Computed values

interstitially dissolved H at the Σ5 (210)[001] symmetric tilt GB of fcc Cu, areal density of 1 H per 0.14 nm² of interface, extension normal to the interface at 0 K, in-plane cell vectors frozen, 30-site bicrystal, minimum width 3.6 Å, interfaces 12 Å apart, strain relative to the H-free bicrystal length, tensile stress positive; RPBE (remark: not fully relaxed); tensile stress at 15% strain: 7.3 GPa; tensile stress at 27% strain: 7.2 GPa